Q: What does LAK on r2SCAN geometries give for a Zn atom (bonded to 5 O; 3.67 Å from the defect) at an O vacancy (charge +2; the missing O was bonded to 1 In and 3 Zn; nearest metals Zn at 2.4 Å, Zn at 2.5 Å, Zn at 2.7 Å, Zn at 3.1 Å and In at 3.1 Å) in amorphous In-Zn oxide (In:Zn = 1:5) (remark: such values missed their lab check; a learned potential made the glass; includes a lasting rearrangement of the glass)?
A: The nuclear quadrupole coupling constant C_Q of ⁶⁷Zn is -20.0 MHz.

Task: estimate the r²SCAN result for a Zn atom (bonded to 4 O; 3.95 Å from the defect) at interstitial H (charge -1; as a hydroxyl; nearest metals Zn at 2.5 Å, Zn at 2.6 Å, Zn at 2.7 Å, Zn at 2.8 Å and Zn at 2.9 Å) in amorphous gallium-zinc oxide (1:5 Ga:Zn) (remark: such values missed their lab check; a learned potential made the glass; metals trap two of the electrons, and in HSE06 such forms are almost never as stable as charge +1; includes a lasting rearrangement of the glass).
Answer: nuclear quadrupole coupling constant C_Q of ⁶⁷Zn 13.7 MHz and asymmetry parameter of the nuclear quadrupole interaction 0.20

Q: What does HSE06 on r2SCAN geometries give for a Zn atom (bonded to 4 O; 2.65 Å from the defect) at interstitial H (charge +1; as a hydroxyl; nearest metals Zn at 2.4 Å, In at 2.5 Å, Zn at 2.7 Å, In at 2.7 Å and Ga at 3.0 Å) in amorphous InGaZnO_x (In/Ga/Zn molar ratio 2/1/3) (remark: such values missed their lab check; a learned potential made the glass; includes a lasting rearrangement of the glass)?
A: The nuclear quadrupole coupling constant C_Q of ⁶⁷Zn is 22.6 MHz.

Q: What does r²SCAN give for a Zn atom (bonded to 4 O; 3.97 Å from the defect) at interstitial H (charge -1; as H on metal; nearest metals Ga at 1.5 Å, Ga at 2.6 Å, Zn at 2.9 Å, Zn at 3.0 Å and Ga at 3.1 Å) in amorphous gallium-zinc oxide (1:2 Ga:Zn) (remark: such values missed their lab check; a learned potential made the glass; usually not the lowest form at this charge; includes a lasting rearrangement of the glass)?
A: The nuclear quadrupole coupling constant C_Q of ⁶⁷Zn is 35.2 MHz and the asymmetry parameter of the nuclear quadrupole interaction is 0.49.